DFT results

| Formula | Symmetry | System | Method | Result |
|---|---|---|---|---|
| Li₂Cr₃TeO₈ | R3̄m | - | GGA-PBEsol | ΔEf -1.9 eV atom⁻¹ |
| WMoS2Te2 | P-6m2 | +2.25% shear strain between [11-20] and [0001] | PBE+D3(BJ) | strain energy Es 0.825 meV per atom; stress in shear 0.570 GPa |
| ordered Zr₀.₅Ti₁.₅VN₃ | Pmm2 | - | GFN1-xTB (tight binding) | frequency of the lowest Γ-point optical mode (negative values denote imaginary frequencies) 123.5 cm^-1 |
| double perovskite Ba₂CoMoO₆ | - | 10 GPa | GGA-PBEsol | magnetic moment 0.3 μB per atom |